Calculated properties

Q: What does PBEsol give for Si: silicon with 1 C added and 3 Si removed, in charge state −2, structure e96441?
A: The ΔE vs. initial structure is -0.08 eV.

Q: What does DFT (r2SCAN) give for Ru: the Ru(0001) surface with 1 B and 2 C added, structure fc66db?
A: The ΔE vs. initial structure is -1.69 eV.

Task: estimate the DFT (r2SCAN) result for SiO2: α-quartz with 2 O and 2 H added, structure 67da8b.
Answer: ΔE vs. initial structure -0.19 eV

Task: estimate the DFT (r2SCAN) result for HfO2: the (−111) surface of monoclinic HfO2 with 1 N and 3 H added, and 2 O removed, structure 37db09.
Answer: ΔE vs. initial structure -1.90 eV

Task: estimate the PBEsol result for MoS2: monolayer MoS2 with 2 Ni and 1 Re added, and 1 Mo and 1 S removed, structure 88ca0f.
Answer: ΔE vs. initial structure 0.01 eV

Q: What does PBEsol give for SiC: 4H-SiC with 1 C, 2 N and 1 P added, and 3 Si removed, structure de6a53?
A: The ΔE vs. initial structure is -1.45 eV.

Q: What does PBEsol give for AlN: AlN with 2 O added and 3 N removed, in charge state +2, structure f0d796?
A: The ΔE vs. initial structure is -1.21 eV.

Task: estimate the PBEsol result for InP: InP with 1 Be, 1 Mg and 2 H added, and 2 In removed, structure b021b9.
Answer: ΔE vs. initial structure 0.20 eV

Task: estimate the DFT (r2SCAN) result for GaN: GaN with 1 In, 2 N and 1 Si added, and 2 Ga removed, in charge state +1, structure d4c79b.
Answer: ΔE vs. initial structure -2.69 eV

Q: What does PBEsol give for the MgO defect with ΔN(B) = +1, ΔN(O) = +1, ΔN(H) = +2 and ΔN(Mg) = −2 (q = −1, geometry 446801)?
A: The ΔE vs. initial structure is -1.22 eV.

Task: estimate the PBEsol result for the m-ZrO2 supercell with 1 extra Nb, 1 missing O and 1 missing Zr (net charge +1, configuration 949988).
Answer: ΔE vs. initial structure -0.38 eV

Q: What does PBEsol give for Al2O3: α-Al2O3 with 1 C, 1 N and 1 O added, and 2 Al removed, in charge state −1, structure 6a9777?
A: The ΔE vs. initial structure is -0.20 eV.